compound	symmetry	system	functional	result
(101) red copper oxide surface	No. 139	slab: large	r2SCAN	DFT-r2SCAN adsorption energy of atomic hydrogen 0.63 eV; DFT-r2SCAN adsorption energy of atomic oxygen 1.96 eV; r2SCAN-calculated ΔΔE_ads(H − O) -1.33 eV
CuHf31N32	No. 221	treated as non-magnetic	r2SCAN	calculated density 13.57 g/cm^3; cohesion energy 7.36 eV atom⁻¹; electronic density of states at the Fermi level N(EF) 0.284 per eV per atom
Hf9W4S	No. 194	-	r2SCAN	average volume per atom 19.9 Å³/atom
YCuO2	I4/mmm	-	r²SCAN+U	net magnetic moment μ 0.00 μ_B/atom